Simulation summary

* Ru(0001), with a quarter layer of O in hcp hollows (2×2), surface Ru atom (bonded to 9 Ru, and to Mo of the adsorbate; 1.1 Å below the adsorbate-free surface's top heavy atom) beside intact adsorbed Mo(C6H6)2, coverage 0.99 per nm²: r2SCAN ΔSCF on r2SCAN+rVV10 geometries (remark: its lab check passed, but had no case like this; partly dissociated, with a bond stretched by over 18%; at best metastable, as a reacted form is lower; a bond of the surface opens) core-level Ru 3d5/2 binding energy (from the Fermi level, calibrated to one measured line) 280.01 eV, core-level Ru 3d5/2 binding-energy shift (relative to the substrate's own line) 0.01 eV, initial-state part of the Ru 3d5/2 shift (relative to the substrate's own line) -0.12 eV, final-state (screening) part of the Ru 3d5/2 shift (relative to the substrate's own line) 0.13 eV